r2SCAN+rVV10 gives a Zr(0001)/Sr3V2O8(0001) stack a shortest nearest-neighbour distance across the interface of 2.15 Å and an interfacial dipole energy of 3.60 eV.
r2SCAN+rVV10 gives Pmmn Ag3Sn(100) on Pm-3m RbMnF3(111) a shortest nearest-neighbour distance across the interface of 2.46 Å and an interfacial dipole energy of -0.49 eV.
r2SCAN+rVV10 gives Fm-3m ErSb(100) on Fd-3m La2Zr2O7(110) a shortest nearest-neighbour distance across the interface of 2.09 Å and an interfacial dipole energy of 1.11 eV.
r2SCAN+rVV10 predicts that Fm-3m Co2FeSi(100) on P4/nmm NaMgAs(001) has a shortest nearest-neighbour distance across the interface of 2.62 Å and an interfacial dipole energy of 2.46 eV.
r2SCAN+rVV10 gives Fm-3m Pb(111) on I4/mmm Pr2O2Te(101) a shortest nearest-neighbour distance across the interface of 3.04 Å and an interfacial dipole energy of 1.60 eV.
r2SCAN+rVV10 gives a Bi2Ir2O7(100)/Ba2ZrS4(001) stack a shortest nearest-neighbour distance across the interface of 2.15 Å and an interfacial dipole energy of 0.84 eV.
r2SCAN+rVV10 predicts that P6222 NbSi2(10-10) on Pnma Sb2Se3(100) has a shortest nearest-neighbour distance across the interface of 2.40 Å and an interfacial dipole energy of -0.70 eV.
r2SCAN+rVV10 predicts that a HoTl(111)/La2Si2O7(001) stack has a shortest nearest-neighbour distance across the interface of 2.27 Å and an interfacial dipole energy of 1.19 eV.